Relaxed structures from a DFT study of Na on Cd's site at the Cd core of the Frank partial of interstitial type in CdTe (F-43m)

They can include metastable forms and reference structures, such as a clean host or a free molecule. Learned potentials proposed many of the starting structures, and made any amorphous part.

The defect in the dipole's cell (Cd311NaTe312, charge +1), relaxed in r2SCAN:
624
Lattice="24.1519 -24.6526 0.0031 23.9229 24.6526 -0.1369 0 0 18.5481" pbc="T T T"
Cd 30.797 -3.393 -0.06
Te 25.31 3.313 -0.057
Te 33.498 3.577 -0.086
Cd 28.027 4.25 -0.076
Te 19.878 7.122 -0.064
Te 28.04 7.109 -0.087
Cd 22.599 8.004 -0.077
Cd 38.531 9.321 -0.128
Te 22.69 10.856 -0.092
Te 30.753 11.057 -0.116
Te 14.66 11.598 -0.073
Cd 25.379 11.798 -0.102
Cd 33.286 12.391 -0.12
Cd 28.083 15.659 -0.121
Te 28.085 18.493 -0.131
Cd 25.455 -22.219 0.01
Te 25.285 -19.399 -0.016
Cd 27.923 -18.428 -0.023
Te 27.929 -15.611 -0.022
Cd 30.62 -14.766 -0.023
Te 14.701 -12.499 0.018
Te 30.642 -11.947 -0.031
Te 22.637 -11.831 -0.026
Cd 33.413 -11.363 -0.033
Cd 17.271 -11.244 -0.004
Cd 25.304 -10.862 -0.034
Te 9.51 -9.431 0.008
Te 33.387 -8.503 -0.048
Te 17.373 -8.401 -0.004
Cd 12.067 -8.138 0.027
Te 25.341 -8.025 -0.037
Cd 19.951 -7.163 -0.021
Cd 28.041 -7.137 -0.046
Cd 6.776 -5.087 0.017
Te 19.981 -4.305 -0.021
Te 28.089 -4.294 -0.049
Cd 22.655 -3.311 -0.027
Te 6.711 -2.269 0.003
Cd 4.051 -1.381 -0.005
Te 30.827 -0.563 -0.046
Te 22.617 -0.455 -0.034
Cd 17.07 0.303 -0.032
Cd 25.331 0.459 -0.021
Te 17.027 3.311 0.019
Cd 19.754 4.239 -0.037
Te 11.863 8.541 0.027
Cd 14.704 8.731 -0.04
Te 12.236 -5.313 0.052
Cd 11.825 5.782 0.297
Te 8.075 1.563 2.01
Te 35.053 -1.104 2.134
Cd 13.68 -1.019 2.095
Te 40.314 1.375 2.123
Te 37.47 -9.122 2.206
Te 40.288 -5.867 2.174
Cd 43.034 -5.178 2.18
Te 16.02 -4.672 2.242
Te 32.15 -4.534 2.231
Cd 34.935 -3.986 2.19
Te 43.142 -2.365 2.156
Cd 8.062 -1.233 2.229
Cd 29.492 0.454 2.22
Cd 5.377 2.401 2.189
Cd 45.434 2.384 2.153
Te 12.864 4.094 2.237
Cd 32.046 4.476 2.162
Te 37.369 4.618 2.212
Cd 39.962 5.801 2.209
Te 23.969 7.078 2.245
Te 32.066 7.344 2.227
Cd 26.669 8.03 2.235
Cd 34.567 8.742 2.162
Te 26.737 10.88 2.218
Te 18.661 11.056 2.238
Te 34.693 11.585 2.187
Cd 21.388 11.854 2.225
Cd 29.387 11.941 2.208
Cd 13.358 12.665 2.24
Te 21.427 14.693 2.204
Te 29.462 14.79 2.195
Cd 24.114 15.608 2.198
Cd 16.125 15.964 2.209
Cd 32.049 15.995 2.201
Te 24.112 18.442 2.175
Cd 26.76 19.435 2.183
Cd 24.107 23.236 2.162
Te 24.154 -23.249 2.279
Te 21.366 -19.452 2.304
Te 29.201 -19.441 2.278
Cd 23.992 -18.425 2.299
Te 16.021 -16.041 2.337
Te 31.925 -15.754 2.284
Te 23.952 -15.601 2.298
Cd 18.623 -14.889 2.312
Cd 26.61 -14.64 2.289
Te 34.696 -12.37 2.311
Te 18.67 -12.059 2.312
Te 26.633 -11.811 2.289
Cd 13.301 -11.723 2.339
Cd 29.333 -10.951 2.285
Cd 21.282 -10.921 2.296
Te 21.332 -8.075 2.294
Te 29.371 -8.114 2.277
Cd 15.961 -7.528 2.284
Cd 32.121 -7.408 2.272
Cd 23.999 -7.077 2.287
Te 8.233 -5.83 2.313
Te 24.059 -4.228 2.283
Cd 18.578 -3.4 2.299
Cd 26.764 -3.303 2.275
Te 2.823 -2.384 2.321
Cd 40.539 -1.398 2.256
Te 18.515 -0.516 2.297
Te 26.765 -0.451 2.289
Cd 21.214 0.467 2.281
Te 21.175 3.328 2.281
Te 29.426 3.328 2.251
Cd 23.911 4.226 2.265
Cd 15.653 4.566 2.261
Cd 7.697 6.091 2.277
Te 15.851 7.483 2.27
Cd 18.603 8.197 2.253
Te 13.439 -8.887 2.365
Cd 10.812 -4.581 2.366
Te 10.879 -1.743 2.447
Cd 10.54 9.455 2.377
Cd 37.829 2.106 3.271
Cd 36.949 -0.411 4.093
Cd 25.482 -22.238 4.542
Cd 36.175 -8.126 4.536
Te 36.18 -5.245 4.464
Cd 39.002 -4.952 4.509
Te 39.101 -2.146 4.535
Cd 44.394 -1.416 4.493
Te 44.235 1.385 4.495
Te 3.983 1.454 4.478
Cd 41.561 2.21 4.511
Cd 8.967 2.364 4.54
Te 33.494 3.633 4.53
Te 41.374 5.023 4.507
Cd 11.786 5.451 4.451
Te 35.944 8.077 4.534
Cd 38.514 9.339 4.515
Te 22.694 10.859 4.542
Te 30.756 11.065 4.536
Cd 25.382 11.808 4.534
Cd 33.31 12.362 4.519
Te 25.439 14.652 4.513
Te 17.395 14.966 4.541
Cd 20.139 15.682 4.524
Cd 28.093 15.67 4.512
Te 20.15 18.505 4.505
Te 28.112 18.508 4.488
Cd 22.83 19.412 4.501
Te 22.862 22.242 4.487
Te 25.291 -19.413 4.604
Cd 20.056 -18.534 4.63
Cd 27.929 -18.443 4.595
Te 20.002 -15.722 4.633
Te 27.917 -15.623 4.601
Cd 30.604 -14.781 4.585
Cd 22.631 -14.654 4.619
Te 30.627 -11.96 4.602
Te 22.646 -11.821 4.617
Cd 33.388 -11.352 4.629
Cd 17.273 -11.215 4.621
Cd 25.315 -10.838 4.608
Te 33.368 -8.501 4.604
Te 17.361 -8.372 4.603
Te 25.373 -7.995 4.604
Cd 19.954 -7.172 4.612
Cd 28.072 -7.076 4.589
Cd 6.801 -5.049 4.606
Te 19.999 -4.312 4.598
Te 28.182 -4.22 4.591
Cd 14.704 -3.922 4.632
Cd 30.94 -3.403 4.553
Cd 22.669 -3.305 4.594
Te 6.829 -2.221 4.571
Cd 4.144 -1.362 4.605
Te 30.936 -0.486 4.596
Te 22.646 -0.449 4.589
Cd 17.111 0.4 4.62
Cd 25.36 0.471 4.595
Te 25.323 3.322 4.587
Te 16.978 3.353 4.58
Cd 19.733 4.242 4.588
Cd 28.039 4.253 4.576
Te 8.975 5.168 4.602
Cd 35.914 5.269 4.555
Te 19.875 7.124 4.574
Te 28.046 7.111 4.557
Cd 22.598 8.006 4.562
Cd 30.687 8.207 4.558
Te 11.847 8.299 4.626
Cd 14.656 8.706 4.571
Te 14.617 11.571 4.572
Cd 17.396 12.13 4.553
Te 14.71 -12.488 4.652
Te 9.516 -9.45 4.656
Cd 12.043 -8.092 4.685
Te 14.587 -1.066 4.685
Te 12.148 -5.258 4.755
Te 11.709 1.765 4.94
Cd 11.543 -1.094 5.076
Cd 33.364 0.87 5.111
Cd 37.373 1.662 6.102
Cd 43.019 -5.173 6.827
Te 43.108 -2.362 6.81
Te 7.66 1.407 6.8
Te 40.166 1.369 6.819
Cd 45.549 2.384 6.779
Te 37.325 4.399 6.833
Cd 39.884 5.709 6.792
Te 21.433 14.684 6.836
Te 29.451 14.791 6.836
Cd 24.12 15.603 6.832
Cd 32.035 16.003 6.828
Te 24.137 18.437 6.812
Cd 26.787 19.438 6.805
Cd 24.157 23.25 6.78
Te 24.267 -23.234 6.892
Te 21.393 -19.455 6.935
Te 29.197 -19.397 6.925
Cd 24.012 -18.422 6.921
Te 31.908 -15.719 6.915
Te 23.968 -15.598 6.931
Cd 18.579 -14.912 6.941
Cd 26.628 -14.64 6.924
Te 34.703 -12.425 6.918
Te 18.652 -12.073 6.938
Te 26.641 -11.807 6.925
Cd 21.265 -10.93 6.934
Cd 29.341 -10.948 6.921
Te 37.45 -9.116 6.895
Te 21.328 -8.08 6.93
Te 29.37 -8.101 6.913
Cd 15.99 -7.59 6.95
Cd 32.104 -7.381 6.919
Cd 23.996 -7.073 6.918
Te 40.271 -5.852 6.859
Te 16.107 -4.741 6.932
Cd 34.986 -4.605 6.894
Te 32.193 -4.474 6.915
Te 24.06 -4.222 6.913
Cd 18.625 -3.383 6.915
Cd 26.765 -3.301 6.901
Te 2.872 -2.378 6.911
Cd 40.504 -1.398 6.893
Te 18.56 -0.507 6.915
Te 26.782 -0.446 6.914
Te 35.254 -0.252 6.903
Cd 21.246 0.474 6.902
Cd 29.502 0.451 6.925
Cd 5.053 2.448 6.876
Te 21.166 3.334 6.906
Te 29.451 3.324 6.899
Cd 23.899 4.231 6.898
Cd 32.097 4.434 6.911
Cd 7.709 6.141 6.909
Te 23.968 7.082 6.882
Te 32.075 7.305 6.883
Te 15.824 7.468 6.903
Cd 26.666 8.032 6.872
Cd 18.595 8.191 6.89
Cd 34.551 8.757 6.89
Cd 10.543 9.38 6.917
Te 26.733 10.882 6.855
Te 18.653 11.047 6.869
Te 34.686 11.591 6.856
Cd 21.384 11.845 6.857
Cd 29.383 11.945 6.856
Cd 13.354 12.673 6.898
Cd 16.105 15.975 6.863
Te 15.99 -16.112 6.957
Cd 13.306 -11.743 6.976
Te 13.453 -8.91 6.981
Te 8.171 -5.822 6.954
Cd 8.078 -1.4 6.957
Cd 15.91 4.519 6.969
Cd 10.703 -4.503 7.089
Te 12.982 4.707 7.106
Te 10.755 -1.731 7.6
Te 12.005 2.126 7.651
Te 14.542 -0.906 8.82
Cd 9.208 2.52 8.806
Te 38.901 -2.017 9.095
Cd 44.428 -1.411 9.111
Te 44.233 1.394 9.058
Cd 41.567 2.312 9.086
Te 41.365 5.097 9.108
Cd 38.509 9.287 9.147
Te 20.171 18.509 9.132
Te 28.082 18.497 9.139
Cd 22.847 19.425 9.126
Te 22.899 22.254 9.1
Cd 25.446 -22.223 9.25
Te 25.281 -19.402 9.246
Cd 20.068 -18.517 9.243
Cd 27.919 -18.433 9.246
Te 27.924 -15.616 9.246
Cd 30.616 -14.776 9.249
Cd 22.632 -14.656 9.246
Te 30.633 -11.957 9.241
Te 22.644 -11.824 9.248
Cd 33.404 -11.386 9.235
Cd 25.311 -10.843 9.241
Te 33.375 -8.524 9.218
Cd 36.171 -8.073 9.246
Te 25.361 -8.001 9.236
Cd 19.956 -7.164 9.248
Cd 28.061 -7.095 9.237
Cd 39.002 -4.815 9.172
Te 19.992 -4.304 9.247
Te 28.151 -4.24 9.217
Cd 14.68 -3.747 9.16
Cd 22.666 -3.307 9.233
Te 22.638 -0.45 9.227
Te 30.985 -0.496 9.222
Cd 17.063 0.304 9.24
Cd 25.353 0.467 9.227
Te 3.924 1.436 9.232
Te 25.317 3.318 9.215
Te 33.513 3.449 9.235
Cd 19.749 4.241 9.234
Cd 28.034 4.249 9.214
Cd 35.909 5.032 9.204
Te 9.052 5.26 9.219
Te 19.872 7.123 9.208
Te 28.036 7.106 9.195
Te 35.99 7.903 9.151
Cd 22.592 8.007 9.197
Cd 30.683 8.181 9.206
Cd 14.704 8.73 9.236
Te 22.686 10.858 9.18
Te 30.753 11.046 9.173
Te 14.657 11.597 9.209
Cd 25.374 11.799 9.172
Cd 17.434 12.147 9.194
Cd 33.283 12.388 9.167
Te 25.429 14.642 9.154
Te 17.42 14.978 9.17
Cd 20.163 15.691 9.156
Cd 28.079 15.664 9.152
Te 20 -15.707 9.255
Te 14.704 -12.526 9.29
Cd 17.269 -11.253 9.266
Te 9.507 -9.434 9.286
Te 17.379 -8.408 9.266
Cd 12.064 -8.138 9.304
Te 12.233 -5.314 9.327
Te 36.169 -5.193 9.33
Cd 6.774 -5.086 9.29
Cd 30.882 -3.379 9.258
Te 6.715 -2.269 9.274
Cd 4.056 -1.38 9.264
Cd 33.7 0.55 9.308
Te 17.023 3.312 9.291
Te 11.862 8.539 9.3
Cd 37.159 0.381 9.451
Cd 11.823 5.781 9.574
Cd 40.518 -1.377 11.295
Te 8.064 1.564 11.283
Te 43.128 -2.365 11.411
Cd 13.675 -1.019 11.368
Cd 45.461 2.39 11.384
Cd 34.565 8.718 11.444
Cd 24.131 23.238 11.439
Te 24.18 -23.249 11.538
Te 29.193 -19.444 11.55
Te 37.476 -9.138 11.539
Cd 32.101 -7.457 11.542
Te 40.294 -5.849 11.464
Cd 43.044 -5.172 11.458
Te 16.02 -4.677 11.511
Te 24.056 -4.229 11.547
Cd 26.76 -3.312 11.541
Cd 8.059 -1.232 11.505
Te 26.777 -0.457 11.531
Cd 29.502 0.445 11.525
Cd 21.213 0.464 11.538
Te 40.542 1.406 11.511
Cd 5.362 2.396 11.458
Te 21.17 3.325 11.549
Te 29.437 3.312 11.533
Te 12.861 4.092 11.513
Cd 23.903 4.226 11.534
Cd 15.65 4.563 11.535
Te 37.415 4.625 11.544
Cd 40.011 5.787 11.474
Te 23.96 7.077 11.517
Te 32.089 7.252 11.504
Te 15.848 7.478 11.544
Cd 26.657 8.028 11.514
Cd 18.6 8.191 11.529
Te 26.73 10.879 11.491
Te 18.662 11.048 11.513
Te 34.694 11.563 11.463
Cd 21.388 11.849 11.502
Cd 29.377 11.949 11.483
Cd 13.359 12.653 11.532
Te 21.432 14.686 11.479
Te 29.456 14.796 11.469
Cd 24.118 15.602 11.473
Cd 16.124 15.985 11.483
Cd 32.045 15.997 11.477
Te 24.122 18.435 11.45
Cd 26.767 19.436 11.457
Te 21.368 -19.449 11.568
Cd 23.995 -18.43 11.566
Te 16.026 -16.052 11.606
Te 31.922 -15.76 11.556
Te 23.953 -15.605 11.566
Cd 18.621 -14.889 11.585
Cd 26.61 -14.647 11.56
Te 34.695 -12.377 11.582
Te 18.669 -12.06 11.584
Te 26.624 -11.819 11.562
Cd 13.301 -11.735 11.604
Cd 29.323 -10.966 11.558
Cd 21.281 -10.922 11.569
Te 13.44 -8.898 11.635
Te 21.33 -8.076 11.565
Te 29.348 -8.13 11.554
Cd 15.96 -7.534 11.552
Cd 23.998 -7.079 11.559
Te 8.23 -5.829 11.588
Cd 10.809 -4.58 11.64
Te 32.076 -4.579 11.554
Cd 34.82 -3.923 11.582
Cd 18.578 -3.403 11.564
Te 2.843 -2.384 11.597
Te 34.71 -0.988 11.644
Te 18.514 -0.519 11.562
Cd 32.102 4.364 11.566
Cd 7.691 6.085 11.552
Te 10.875 -1.743 11.721
Cd 37.724 1.849 11.674
Cd 10.537 9.449 11.65
Cd 36.849 -0.308 13.502
Te 39.06 -2.093 13.613
Cd 44.406 -1.428 13.732
Cd 11.781 5.449 13.727
Cd 25.476 -22.24 13.819
Cd 36.148 -8.053 13.83
Te 36.126 -5.179 13.792
Cd 38.944 -4.885 13.759
Te 22.631 -0.457 13.846
Cd 25.344 0.463 13.839
Cd 33.358 0.462 13.754
Te 44.386 1.377 13.779
Te 3.981 1.454 13.757
Cd 8.958 2.361 13.814
Te 41.413 5.063 13.796
Te 19.873 7.118 13.849
Te 28.044 7.101 13.822
Cd 22.594 8.001 13.84
Te 35.935 8.017 13.803
Cd 30.689 8.196 13.8
Cd 14.655 8.695 13.849
Cd 38.492 9.311 13.774
Te 22.693 10.854 13.819
Te 30.755 11.055 13.794
Cd 25.379 11.806 13.81
Cd 17.399 12.125 13.826
Cd 33.308 12.356 13.787
Te 25.438 14.651 13.791
Te 17.404 14.959 13.802
Cd 20.145 15.68 13.797
Cd 28.09 15.674 13.787
Te 20.164 18.501 13.775
Te 28.113 18.511 13.767
Cd 22.844 19.407 13.776
Te 22.877 22.234 13.753
Te 25.284 -19.415 13.878
Cd 20.092 -18.515 13.907
Cd 27.924 -18.449 13.869
Te 20.017 -15.708 13.903
Te 27.915 -15.629 13.872
Cd 30.603 -14.785 13.857
Cd 22.645 -14.652 13.892
Te 14.703 -12.508 13.918
Te 30.627 -11.966 13.873
Te 22.641 -11.823 13.892
Cd 33.39 -11.356 13.901
Cd 17.261 -11.224 13.89
Cd 25.309 -10.854 13.886
Te 9.516 -9.455 13.927
Te 33.36 -8.51 13.877
Te 17.354 -8.379 13.873
Te 25.349 -8.015 13.881
Cd 19.945 -7.178 13.882
Cd 28.049 -7.117 13.881
Cd 6.801 -5.047 13.883
Te 19.989 -4.319 13.866
Te 28.099 -4.268 13.875
Cd 14.705 -3.924 13.902
Cd 30.84 -3.454 13.888
Cd 22.659 -3.312 13.86
Te 6.831 -2.22 13.85
Cd 4.146 -1.361 13.89
Te 30.743 -0.561 13.923
Cd 17.113 0.395 13.891
Cd 41.762 2.272 13.88
Te 16.977 3.348 13.852
Te 25.311 3.314 13.851
Te 33.543 3.383 13.855
Cd 19.731 4.235 13.861
Cd 28.027 4.239 13.856
Te 8.97 5.166 13.877
Cd 35.879 5.187 13.855
Te 11.844 8.297 13.902
Te 14.622 11.558 13.855
Cd 12.043 -8.096 13.953
Te 12.148 -5.262 14.026
Te 14.587 -1.068 13.956
Te 11.701 1.762 14.212
Cd 11.541 -1.096 14.35
Cd 37.811 2.031 14.649
Cd 40.52 -1.352 15.87
Te 35.209 -0.985 15.918
Cd 34.948 -3.882 16.04
Te 43.109 -2.36 16.047
Te 37.457 -9.112 16.144
Te 40.264 -5.853 16.073
Cd 43.008 -5.173 16.08
Te 7.655 1.408 16.078
Te 40.244 1.4 16.063
Cd 45.594 2.39 16.105
Te 37.39 4.428 16.103
Cd 39.899 5.776 16.056
Te 32.071 7.291 16.112
Cd 26.669 8.028 16.139
Cd 34.542 8.745 16.141
Te 26.734 10.879 16.126
Te 18.656 11.044 16.144
Te 34.687 11.581 16.121
Cd 21.386 11.844 16.135
Cd 29.382 11.944 16.113
Te 21.435 14.684 16.114
Te 29.452 14.792 16.106
Cd 24.121 15.603 16.111
Cd 16.111 15.979 16.111
Cd 32.036 16.003 16.098
Te 24.139 18.438 16.094
Cd 26.789 19.437 16.086
Cd 24.146 23.245 16.058
Te 24.302 -23.237 16.193
Te 21.399 -19.454 16.225
Te 29.193 -19.396 16.202
Cd 24.018 -18.424 16.203
Te 16.003 -16.061 16.224
Te 31.906 -15.717 16.19
Te 23.973 -15.6 16.207
Cd 18.601 -14.894 16.21
Cd 26.634 -14.645 16.199
Te 34.701 -12.422 16.197
Te 18.648 -12.059 16.212
Te 26.644 -11.815 16.2
Cd 13.305 -11.746 16.239
Cd 29.345 -10.951 16.194
Cd 21.263 -10.93 16.208
Te 21.311 -8.084 16.205
Te 29.383 -8.113 16.19
Cd 15.989 -7.592 16.221
Cd 32.127 -7.362 16.193
Cd 23.978 -7.088 16.196
Te 8.173 -5.822 16.228
Te 16.105 -4.743 16.203
Te 32.167 -4.494 16.195
Te 24.015 -4.241 16.191
Cd 18.625 -3.387 16.188
Cd 26.717 -3.323 16.193
Te 2.865 -2.379 16.192
Cd 8.079 -1.399 16.237
Te 18.56 -0.511 16.187
Te 26.679 -0.472 16.185
Cd 21.249 0.468 16.174
Cd 5.046 2.448 16.157
Te 21.163 3.328 16.179
Te 29.43 3.305 16.164
Cd 23.898 4.221 16.171
Cd 32.092 4.403 16.152
Cd 15.912 4.513 16.244
Cd 7.705 6.143 16.183
Te 23.97 7.074 16.154
Te 15.826 7.462 16.18
Cd 18.597 8.188 16.166
Cd 10.542 9.384 16.194
Cd 13.349 12.677 16.168
Te 13.452 -8.913 16.25
Cd 29.383 0.426 16.288
Cd 10.706 -4.504 16.362
Te 12.983 4.703 16.379
Te 10.756 -1.732 16.876
Te 12.002 2.123 16.922
Te 14.548 -0.906 18.096
Cd 9.209 2.523 18.079
Te 39.274 -2.088 18.343
Na 33.644 0.524 18.286
Cd 41.572 2.367 18.349
Cd 36.169 -8.014 18.448
Te 36.151 -5.115 18.394
Cd 38.985 -4.888 18.405
Cd 14.684 -3.746 18.435
Cd 36.633 -1.376 18.368
Cd 44.384 -1.4 18.366
Te 44.214 1.405 18.36
Cd 35.821 5.108 18.396
Te 41.352 5.136 18.397
Te 36.009 7.945 18.418
Cd 30.687 8.193 18.433
Te 25.431 14.642 18.431
Te 17.416 14.983 18.431
Cd 20.158 15.698 18.428
Te 20.157 18.519 18.396
Cd 22.835 19.432 18.398
Te 22.862 22.263 18.373
Cd 20.07 -18.515 18.529
Te 20.001 -15.705 18.53
Cd 22.635 -14.661 18.521
Te 3.929 1.436 18.521
Te 9.054 5.262 18.491
Cd 17.436 12.153 18.463
